Computed values

Task: estimate the r2SCAN+rVV10 result for wurtzite Al₀.₈₃Sc₀.₁₇N doped with 16.7% La on the cation sites (relaxed lattice parameters and positions (zero stress), one Al₃₂Sc₈La₈N₄₈ SQS, no configurational averaging).
Answer: (Z*11 + Z*22)/2 of Al, mean, with axis 3 along c 2.64 e, mean Born effective charge of aluminum parallel to the c axis 2.73 e, (Z*11 + Z*22)/2 of La, mean, with axis 3 along c 3.85 e, mean Born effective charge of lanthanum parallel to the c axis 3.82 e, (Z*11 + Z*22)/2 of Sc, mean, with axis 3 along c 3.19 e and mean Born effective charge of scandium parallel to the c axis 3.35 e

Task: estimate the r2SCAN+rVV10 result for a zero-bias MIM junction of FE ZrO₂(001) (Pca2_1) with Ir(111) on both sides (8 cation planes thick, fcc Ir strained to fit the film, abrupt single-domain model, polarization counted from cubic fluorite, planes counted from the interface that the polarization points away from) (remark: not checked against measurements; the electrode is strained by up to 6.2%).
Answer: layer-averaged cation Bader charge (cation layer 1) 2.61 e, layer-averaged cation Bader charge (cation layer 2) 2.68 e, layer-averaged cation Bader charge (cation layer 3) 2.68 e, layer-averaged cation Bader charge (cation layer 4) 2.68 e, layer-averaged cation Bader charge (cation layer 5) 2.68 e and layer-averaged cation Bader charge (cation layer 6) 2.68 e

Task: estimate the CCSD(T)//ωB97X-D3(BJ) result for the Si(NCO)⁺ + Cl + 2e⁻ channel in electron ionization of gaseous SiCl(NCO) (remark: not checked against measurements).
Answer: thermochemical onset at 0 K 11.32 eV

Task: estimate the r²SCAN result for a free-standing 1.19 nm thick (001) film of PtSi in Pnma (16 atomic layers, both faces Si-terminated and cut 0.66 Å above the next Pt layer, 300 K, current along [010]) (remark: not checked against measurements).
Answer: ballistic conductance per width G/W at -0.2 eV relative to the Fermi level 7.89 G₀/nm, ballistic conductance per width G/W at -0.1 eV relative to the Fermi level 7.52 G₀/nm, ballistic conductance per width G/W at +0.1 eV relative to the Fermi level 6.94 G₀/nm and ballistic conductance per width G/W at +0.2 eV relative to the Fermi level 7.55 G₀/nm

Q: What does GGA-PBEsol give for a 3-atom Mo cluster on Si(111), with one CH3 on each top Si atom (unreacted with the surface) (remark: the same calculation in r2SCAN+rVV10 missed its lab check; rests on an intact structure that is metastable against reacting with the surface; the flat form isn't level)?
A: The energy of the heaped or upright form less the flat-lying form is -0.32 eV.

Task: estimate the r2SCAN+rVV10 result for W(CO)6 adsorbed on TiN(111), with a full layer of NH in the places of the next N (coverage 1.08 per nm², intact) (remark: an idealized termination).
Answer: E_def,surf 0.01 eV, deformation energy of the adsorbate 0.02 eV, interaction energy between the deformed adsorbate and the deformed surface -0.49 eV and nonlocal correlation contribution to the adsorption energy (dispersion) -0.37 eV

Task: estimate the PBEsol ΔSCF on r2SCAN+rVV10 geometries result for a C atom (in C2H4O; bonded to H, O and C, and to O of the surface) of reacted MeCHO (inserted into a surface Si-O bond) on a-SiO₂ functionalized with OH at 4.1 groups/nm² (areal coverage of 0.69 per square nanometer) (remark: its lab check passed, but had no case like this; one small patch, and a learned potential made the glass; the surface is metastable, as it has a lower form; other products may be lower).
Answer: binding energy Eb of the carbon 1s level with respect to the vacuum level of the surface without adsorbates (calibrated to one measured line) 294.01 eV

Q: What does LAK on r2SCAN geometries give for an O atom (bonded to 1 Ga and 2 Zn; to 2 Ga and 2 Zn without the defect; 3.31 Å from the defect) at interstitial H (charge +1; as a hydroxyl; nearest metals Ga at 2.4 Å, Ga at 2.6 Å, Zn at 2.6 Å, Zn at 2.6 Å and Zn at 2.6 Å) in amorphous Ga-Zn-O with Ga:Zn = 1:1 (remark: such values missed their lab check; a learned potential made the glass; includes a lasting rearrangement of the glass)?
A: The electric quadrupole coupling constant C_Q of the O-17 nucleus is 3.96 MHz.

Q: What does RPBE on rescaled rev-vdW-DF2 geometries give for Cu in place of one Ni atom in the top plane of the ferromagnetic Ni(100) surface (remark: the same calculation in rev-vdW-DF2 missed its lab check on pure metals)?
A: The Cu_Ni defect formation energy (μ_Cu from solid Cu, μ_Ni from ferromagnetic bulk Ni) is -0.17 eV and the solute segregation energy (zero at the corresponding site 5.2 Å deep, negative where this site is more stable) is -0.32 eV.

Task: estimate the r2SCAN+rVV10 result for an SnS-type monolayer of SnTe (at -2% strain along the zigzag axis with the other axis held, in a form with no polar shift, on the polar form's lattice) (remark: not checked against measurements).
Answer: energy measured from that of the polar phase 10.94 meV per 4-atom cell

Q: What does rev-vdW-DF2 give for the elementary step SiH₃SiH₂* + * → SiH₃* + SiH₂* on Si-terminated TaSi₂(101̄2) (remark: this method missed its lab check; only an estimate, as no saddle converged)?
A: The Ea from the adsorbed reactant is 0.15 eV.

Q: What does r²SCAN give for S_{F} in rhombohedral YOF?
A: The net atomic charge of S from Bader analysis, defect charge state +5 is 2.45 e, the net atomic charge of S from Bader analysis, defect charge state +1 is -0.24 e and the net atomic charge of S from Bader analysis, defect charge state -1 is -1.29 e.

Task: estimate the HSE06 ΔSCF on r2SCAN geometries result for a Zn atom (neighbours O at 2.00, 2.01, 2.07, 2.11 and 2.12 Å; nearest metal Zn at 3.08 Å) in a-InGaZnO₄ (cooling rate 3 K/ps) (defect-free, melt-quenched sample 1) (remark: not checked against measurements; a learned potential made the glass).
Answer: Zn 2p XPS binding energy shift vs. the mean over Zn atoms in the defect-free film -0.14 eV

Task: estimate the HSE06 at r2SCAN's lattice result for Si on As's site in zinc-blende GaAs in F-43m (charge -1, Td symmetry, local vibrational mode: the only one, 3-fold degenerate).
Answer: harmonic frequency calculated in the 64-atom host supercell with one k-point 402 1/cm

Q: What does RPBE//rev-vdW-DF2 give for the reaction IrF* → Ir* + F* on Ir(211) precovered with 7.3 CO per nm² (1.09 nm² cell) (remark: the layer has a lower arrangement that the search missed)?
A: The change in apparent activation energy relative to the clean surface, both measured from the gas phase is 0.85 eV.

Task: estimate the optB88-vdW//r2SCAN+rVV10 result for an inhibitor layer of (dimethylamino)dimethyl(octyl)silane (bound by SiMe2(nOct)(NMe2) → SiC12H28N* + ½ H2) on clean Mo(110) (surface cell area 1.54 nm²) (remark: r2SCAN+rVV10 missed its lab check on layers' densities and losses).
Answer: ΔE_rxn per added molecule, 0 → 0.7 nm⁻² -2.17 eV, ΔE_rxn per added molecule, 0.7 → 1.3 nm⁻² -1.83 eV, ΔE_rxn per added molecule, 1.3 → 2 nm⁻² -1.21 eV, ΔE_rxn per added molecule, 2 → 2.6 nm⁻² -0.81 eV and ΔE_rxn per added molecule, 2.6 → 3.3 nm⁻² 3.29 eV

Task: estimate the r2SCAN-D4//ωB97X-D3(BJ) result for the splitting of a free CH₂ClBr molecule into neutral CHClBr and H fragments (remark: not checked against measurements).
Answer: bond cleavage energy at 0 K 3.85 eV

Q: What does r2SCAN+rVV10//rev-vdW-DF2 give for the reaction CH2CH* → CH2* + CH* on Ru/Si-terminated CsCl-type RuSi(110) (remark: not checked against measurements)?
A: The reaction energy E_rxn, non-interacting separate adsorbates is 0.94 eV.

Q: What does r2SCAN+rVV10//rev-vdW-DF2 give for Co(cyclo[CCHCHCHCH]) adsorbed on Co/Si-terminated CoSi(100) precovered with 15.4 Si per nm² (1.17 nm² cell) (remark: the same calculation in rev-vdW-DF2 missed its lab check on clean surfaces; the surface itself rearranges; the slab's lower magnetic state isn't used)?
A: The formation energy (reference species: Co(s), CH₄(g), H₂(g)) is 5.24 eV and the change in adsorbate binding energy from the clean surface (positive = weakened, negative = strengthened) is -0.69 eV.

Task: estimate the r²SCAN result for Oᵢ–Fᵢ in 4H-SiC in P6₃mc, no. 186 (4H host, defect of charge +1 at the C site having 4 Si atoms between 1.88 and 1.90 Å away) (remark: such values missed their lab check).
Answer: initial-state Si 2p core-level binding energy shift relative to the pristine crystal for an atom 3.0 Å from the defect center 0.51 eV, initial-state Si 2p core-level binding energy shift relative to the pristine crystal for an atom 3.1 Å from the defect center 0.52 eV, ΔEB(C 1s) relative to the perfect crystal (initial state, mean of 2 atoms 3.1 Å from the defect centre) 0.68 eV, ΔEB(C 1s) relative to the perfect crystal (initial state, mean of 2 atoms 3.5 Å from the defect centre) 0.39 eV, initial-state C 1s core-level binding energy shift relative to the pristine crystal for an atom 3.8 Å from the defect center 0.90 eV and initial-state Si 2p core-level binding energy shift relative to the pristine crystal for an atom 5.5 Å from the defect center 0.53 eV

Q: What does r²SCAN give for an In atom (neighbours O at 2.06, 2.08, 2.10 and 2.16 Å; nearest metal Ga at 3.19 Å; 4.06 Å from the defect) at an O vacancy (charge +1; the missing O was bonded to 1 In, 1 Ga and 1 Zn; nearest metals Ga at 1.7 Å, Zn at 2.0 Å, In at 2.1 Å, In at 3.2 Å and Zn at 3.5 Å) in amorphous oxide with a metal composition of In:Ga:Zn = 2:3:1 (remark: a learned potential made the glass; this form is never the stable one in HSE06)?
A: The s contribution to the local spin moment in the PAW sphere is 0.008 electrons, the p-orbital spin population in the atom's PAW sphere is 0.003 electrons and the d contribution to the atomic spin moment inside the PAW sphere is 0.000 electrons.

Q: What does PBE0-D3(BJ) give for gaseous HfI (remark: spin-orbit coupling is treated only roughly)?
A: The dipole moment of the molecule, μ is 1.34 D, the HOMO energy, E_HOMO is -5.18 eV, the calculated HOMO-LUMO energy gap is 2.86 eV, the zero-point energy (ZPE) is 1.1 kJ/mol, the standard absolute molar entropy, 298 K is 277 J/(mol K) and the harmonic ν̃ of the most intense IR band is 188 1/cm.

Q: What does PBE0-D3(BJ)/SMD//B3LYP-D4 give for the aqueous Y(OH)₂(H₂O)-OY(OH)₂(H₂O) + H₃PO₄ reaction (Y–O cleavage, Y₂O₃ cluster model) (microsolvated by 3 extra waters, 1 mol/L etchant, metal binds the entering ligand first) (remark: this method missed its lab check; no saddle was found, so a constrained structure stands in for it; in ωB97M-V/SMD it lies below a neighboring minimum, so is no barrier from that side; includes the metal's uptake of water; the metal may hold too few waters; forms with a further bridge, which can be much lower, were left out)?
A: The Gibbs energy of activation Δ‡G for TS1 measured from the isolated reactants (formation of the Y-O bond, 25 °C) is -116.7 kJ/mol.

Task: estimate the GGA-PBEsol result for OsAl in Pm-3m (remark: not checked against measurements).
Answer: ρ₀ × λ, isotropic constant electron mean free path 5.51 ×10⁻¹⁶ Ω m²